Calculated properties

With MACE-MPA-0 (machine-learned potential), we obtain for Ti3Cu2Ga3 (P-62m, no. 189) a cell volume per atom of 15 Å³/atom.

Calculations on B19 MoRh (ε_[100] = -1.2%, uniaxial) with DFT-r2SCAN yield a N(E) within ~0.2 eV of E_F of 0.787 states/eV per atom, an avg. Fermi velocity v_F of 5.112 10⁵ m/s, a strain energy E_s of 3.015 meV/atom and a uniaxial stress (tension positive) of -5.481 GPa.

With MS2, we obtain for ScGe2InTe5 (P3m1) (on the lattice of ScGe2BiTe5) a calculated E_gap of 0.2 eV.

With SevenNet-0 (machine-learned potential), we obtain for MgTaRu2 (P4/mmm) a C44 of 31.70 GPa, a Voigt-Reuss-Hill Poisson ratio ν_VRH of 0.367, a polycrystalline longitudinal sound velocity of 3.835 km/s, a S-wave velocity of the polycrystalline material of 1.758 km/s and a Debye temperature from elastic wave velocities of 234.4 K.

With DFT-HSE06, we obtain for Mg2HgZnSeTe3 (Amm2, no. 38) a cell volume per atom of 31 Å³/atom.

With SevenNet-0 (machine-learned potential), we obtain for LaCoPdSb2 (P4/nmm, no. 129) a wavenumber of the lowest-lying optical phonon at the Brillouin zone centre (negative if imaginary) of 29.78 1/cm.

Calculations on uranium trisilicide (Pm-3m, no. 221) with DFT-HSE06 yield a C44 of 80.80 GPa, a Voigt-Reuss-Hill Poisson ratio ν_VRH of 0.306, a polycrystalline longitudinal sound velocity of 5.232 km/s, a S-wave velocity of the polycrystalline material of 2.764 km/s and a Debye temperature from elastic wave velocities of 366.1 K.

Calculations on VPd3 (Pm-3m, no. 221) with MEAM (force field) (remark: without LO-TO splitting) yield a top zone-centre optical mode of 256 1/cm.